First-principles data

Calculations on N at the Cu(111)/Ta2N(0001) coincidence interface (trigonal Ta2N, Ta-terminated) (one impurity atom per 0.72 nm², near-coincidence match of 13:9 surface cells, in-plane rotation 13.9°, misfit accommodated by straining Ta2N -1.2% and -1.2%) with DFT-PBEsol (remark: not checked against measurements; an idealized interface, with no sites tried inside the Ta2N) yield a segregation energy at the most stable site, relative to an interstitial site in bulk Cu (negative = favorable segregation) of -2.56 eV.

Calculations on N at the Σ13 (320)[001] symmetric tilt grain boundary in fcc Cu (one impurity atom per 0.69 nm²) with DFT-PBEsol (remark: the same calculation in r2SCAN missed its lab check) yield a segregation energy at the most stable site, relative to an interstitial site in bulk Cu (negative = favorable segregation) of -0.79 eV.

With DFT (r2SCAN), we obtain for oxygen at the coincidence-lattice interface of copper (111) with the aluminum-terminated (0001) face of α-phase Al2O3 (solute replacing the most compressed Cu atom, one per 0.72 nm², 13:4 surface-cell coincidence, 13.9° rotation, strain on Al2O3 -4.2% and -4.2%) (remark: not checked against measurements; an idealized interface, with no sites tried inside the Al2O3; the cell's two interfaces act on each other across the thin layer; the solute relaxes over 1 Å off that site) an energy of the segregated solute minus that of the solute on an interstitial site in bulk Cu of -2.44 eV.

Calculations on carbon at the coincidence-site-lattice interface between copper (111) and tantalum-terminated rock-salt TaN(111) (one impurity atom per 0.72 nm², near-coincidence match of 13:9 surface cells, in-plane rotation 13.9°, misfit accommodated by straining TaN -2.3% and -2.3%) with RPBE (remark: not checked against measurements; an idealized interface, with no sites tried inside the TaN; the partner has distorted) yield a segregation energy at the most stable site, relative to an interstitial site in bulk Cu (negative = favorable segregation) of -2.05 eV.

With DFT (r2SCAN), we obtain for B segregant at the N-terminated Cu(111)/TiN(111) coincidence interface (most stable interstitial site, one solute atom per 0.66 nm², matched at 4:3 surface cells, rotated by 30°, TiN strained by -2.4% and -2.4%) (remark: not checked against measurements; an idealized interface, with no sites tried inside the TiN) an energy of the segregated solute minus that of the solute on an interstitial site in bulk Cu of -1.19 eV.

Calculations on C at the coincidence interface of Cu(111) with O-terminated α-quartz SiO2(0001) (most stable interstitial site, one solute atom per 0.66 nm², matched at 4:1 surface cells, rotated by 0°, SiO2 strained by 2.8% and 2.8%) with DFT (r2SCAN) (remark: not checked against measurements; an idealized interface, with no sites tried inside the SiO2; a lower, rearranged form isn't counted) yield an energy of the segregated solute minus that of the solute on an interstitial site in bulk Cu of -0.39 eV.

With DFT (r2SCAN), we obtain for H at the Cu(111)/3C-SiC(111) coincidence interface with Si-terminated SiC (one impurity atom per 0.72 nm², near-coincidence match of 13:9 surface cells, in-plane rotation 13.9°, misfit accommodated by straining SiC -1.4% and -1.4%) (remark: not checked against measurements; an idealized interface, with no sites tried inside the SiC) a segregation energy at the most stable site, relative to an interstitial site in bulk Cu (negative = favorable segregation) of -0.15 eV.

Calculations on O at the coincidence interface of Cu(111) with β-Si3N4(0001) (most stable interstitial site, one solute atom per 0.50 nm², matched at 9:1 surface cells, rotated by 0°, Si3N4 strained by -0.3% and -0.3%) with DFT (r2SCAN) (remark: not checked against measurements; an idealized interface, with no sites tried inside the Si3N4) yield an energy of the segregated solute minus that of the solute on an interstitial site in bulk Cu of -2.95 eV.

Calculations on H impurity at the coincidence-matched Cu(111)/bilayer-graphene heterointerface (interfacial area of 0.66 nm² per solute, 12:13 surface-cell matching, rotated 16.1°, strains of -1.5% and -1.5% applied to the graphene) with RPBE+D4 (remark: not checked against measurements; an idealized interface, with no sites tried inside the graphene) yield a segregation energy at the most stable site, relative to an interstitial site in bulk Cu (negative = favorable segregation) of -0.59 eV.

With DFT (r2SCAN), we obtain for O at the coincidence interface of Cu(111) with N-terminated wurtzite AlN(000-1) (most stable interstitial site, one solute atom per 0.72 nm², matched at 13:9 surface cells, rotated by 13.9°, AlN strained by -2.2% and -2.2%) (remark: not checked against measurements; an idealized interface, with no sites tried inside the AlN; a lower, rearranged form isn't counted) an energy of the segregated solute minus that of the solute on an interstitial site in bulk Cu of -0.96 eV.

With DFT-PBEsol, we obtain for C at the Cu(111)/bcc Ta(110) coincidence interface (A = 0.78 nm² per solute, coincidence lattice of 14:10 surface meshes, azimuthal rotation 10.2°, Ta strained by 3.1% and -2.7%) (remark: not checked against measurements; an idealized interface, with no sites tried inside the Ta) a segregation energy at the most stable site, relative to an interstitial site in bulk Cu (negative = favorable segregation) of -3.23 eV.